Calculated properties

Compound & Symmetry & System & Method & Remark & γ_surf [J/m²] \\
\hline
Au3In4Sb2 & Immm & (100) surface, 9.3 Å film & HSE06 & doubtful: it includes the strain energy of another functional's geometry & 0.46 \\
VZnGa2 & I-4m2 & (100)-oriented surface, 5.4 Å slab & HSE06 & doubtful: it includes the strain energy of another functional's geometry & 1.29 \\
RuCuAl4 & P4/nbm & (101) surface, 11.7 Å film & PET-OMAD-S (machine-learned potential) & - & 1.51 \\
BaCuSn & C2/m & (110)-oriented surface, 8.3 Å slab & optB86b-vdW & doubtful: it includes the strain energy of another functional's geometry & 0.91 \\
HfPtPd2 & Cmcm & (001)-oriented surface, 9.2 Å slab & r2SCAN+SOC & doubtful: it includes the strain energy of another functional's geometry & 1.74 \\
ScZr2Zn6 & P6/mmm & (10-10)-oriented surface, 6.4 Å slab & r2SCAN+rVV10 & - & 2.00 \\
Rb2LiCoCl6 & P-3m1 & (11-20) surface, 10.3 Å film & PBEsol & - & 0.20 \\
NiSiSe & Pca21 & (100)-oriented surface, 8.5 Å slab & BEEF-vdW & doubtful: it includes the strain energy of another functional's geometry & 0.78 \\